First-principles data

NiCuAs (F-43m) | r²SCAN (remark: doubtful) | ρ(300 K) 24.4 micro-ohm cm